DFT results

| Crystal | Space group | System | Method | Result |
|---|---|---|---|---|
| platinum zinc germanide (Pt₃Zn₃Ge₂) | Pm | -2.4% (001) biaxial strain, out-of-plane dimension fixed | DFT (PBEsol) | mean NN distance 2.508 Å; shortest Ge–neighbor distance in the first coordination shell 2.484 Å; maximum first-shell Ge–neighbour separation r_max 2.647 Å |
| Ti8Al2C3N3 | P-3m1 | on the lattice of Hf8Al2C3N3 | DFT (PBE) | mean NN distance 2.296 Å; average Ti-site bond length (first coordination sphere) 2.234 Å |
| vanadium molybdenum rhenium sulfide (V₂MoReS₈) | - | atomically thin sheet, in-plane uniaxial ε = +4.5%, ⊥ shortest lattice translation, other dimensions kept constant | DFT (PBE) | mean NN distance 2.375 Å; out-of-plane distance between the outermost atoms 3.002 Å; shortest S–neighbor distance in the first coordination shell 2.353 Å; maximum first-shell S–neighbour separation r_max 2.433 Å |
| intermetallic Cu₂In | Amm2 | in the Ag₂In lattice | DFT (PBE) | mean NN distance 2.711 Å; mean bond length between the Cu site and its 12 nearest neighbours 3.009 Å |